Computed values

With PBEsol on HSE06 geometries, we obtain for C on Ge's site next to N on Ge's site in diamond-cubic Ge (Fd-3m) (at the measured lattice, charge -2, spin 1/2, about C1 symmetry, nucleus: Ge with 4 Ge at 2.45 to 2.53 Å, 2.53 Å from the atom with the most spin) (remark: probably depends on the cell's size; rough, as it's sensitive to the k-mesh; the isotropic part lacks core polarization) an isotropic ⁷³Ge hyperfine coupling a of -18.5 MHz and an axial ⁷³Ge hyperfine coupling b (A∥ = a + 2b) of -2.66 MHz.